* Pt6CuSn (Fm-3m): DFT (r2SCAN) volumetric mass density 18.22 g cm⁻³, E_hull (compound itself excluded from the hull) 30 meV/atom, cohesive energy per atom 5.39 eV atom⁻¹, DOS at EF 0.84 per eV per atom
* monoclinic Mg7Hg8SnO16 (C2/m): r²SCANh volumetric mass density 8.22 g cm⁻³, E_hull (compound itself excluded from the hull) 66 meV/atom
* triclinic Mg3Al4Mo(HPO4)4(PO4)4·8H2O (P1): PBE0 volumetric mass density 2.45 g cm⁻³, E_hull (compound itself excluded from the hull) 37 meV/atom
* MnGe2Se4 (R-3m): r²SCAN+U+rVV10 volumetric mass density 5.61 g cm⁻³, E_hull (compound itself excluded from the hull) 59 meV/atom, DOS at EF 0.23 per eV per atom
* rock-salt YSb (Fm-3m): DFT (r2SCAN) volumetric mass density 5.84 g cm⁻³, E_hull (compound itself excluded from the hull) -309 meV/atom, cohesive energy per atom 4.73 eV atom⁻¹, DOS at EF 0.11 per eV per atom; vs measured: density 5.97 g/cm³ (298 K), cohesive energy 911 kJ/mol (heats of formation)
* WRu4Ga3 (R-3m): DFT (r2SCAN) volumetric mass density 11.95 g cm⁻³, E_hull (compound itself excluded from the hull) -69 meV/atom, cohesive energy per atom 5.55 eV atom⁻¹, DOS at EF 0.31 per eV per atom
* BaMn2O4 (Pbcm): DFT (r2SCAN) volumetric mass density 5.58 g cm⁻³, E_hull (compound itself excluded from the hull) 66 meV/atom, cohesive energy per atom 5.20 eV atom⁻¹
* chalcopyrite CuGaTe2: r²SCAN+rVV10 volumetric mass density 5.98 g cm⁻³, E_hull (compound itself excluded from the hull) -34 meV/atom, cohesive energy per atom 3.35 eV atom⁻¹; vs measured: density 5.99 g/cm³ (chalcopyrite), cohesive energy 3.239 eV per atom (heat of atomization)